an O vacancy with added N near the interface of amorphous Al2O3 on bixbyite In2O3(001) (1.9 Å into the amorphous Al2O3 from interface 1) was studied in HISS (remark: one site in one model; one charge is only metastable; the glass itself may hold the carrier; the same calculation in HSE06 missed its lab check), where its thermodynamic charge transition level ε(0/-1) above the valence-band maximum of bixbyite In$_2$O$_3$ equals 3.67 eV.